We ran harmonic transition-state theory on rev-vdW-DF2 on AlH3I* + ZrI3* → ZrHI3* + AlH2I* over Al-terminated ZrAl3(110) in the D0_23 structure (remark: this method missed its lab check on barriers) and found that its log10(kf/s⁻¹) at 200 °C, per site at unit coverages is 10.9, its log10(kf/s⁻¹) at 300 °C, per site at unit coverages is 11.3, its log10(kf/s⁻¹) at 400 °C, per site at unit coverages is 11.6 and its log10 of the reverse reaction rate per site in s⁻¹ at unit coverages and 300 °C is 6.1.

When Ga on Si's site next to Zr on Si's site in α-quartz SiO2 (P3221) (net spin 2 μB at charge +1 and 1 μB at charge 0, in a metastable form at charge 0) is calculated with HISS (remark: it has rearranged away from the named sites; the same atoms are lower as another defect; such values missed their lab check), the vertical emission energy for radiative capture of an electron by the defect in charge state +1 is 5.16 eV and the Franck-Condon photoionization energy for hole release from charge +1 is 3.82 eV.

When a regular Si-Si bond with added N near the interface of SiO2 on Si0.5Ge0.5(001) strained to Si (1.6 Å into the Si0.5Ge0.5 from interface 1) is calculated with HSE06 hybrid DFT (remark: one site in one model; a metastable level; its rebonding leaves an atom further out short of a bond; this method missed its lab check), the (0/-1) charge transition level above the VBM of Si0.5Ge0.5 is 0.21 eV.

We ran HISS on Tc on Ti's site in tetragonal SrTiO3 (I4/mcm) (net spin 2 μB at charge +1 and 3 μB at charge 0) (remark: depends on the cell's size; may include a distortion of the host itself; such values missed their lab check) and found that its PL band width W(0 K) for electron capture by the +1 state is 0.59 eV and its photoluminescence linewidth at 0 K for recombination of a valence-band hole with the defect in charge state 0 is 0.58 eV.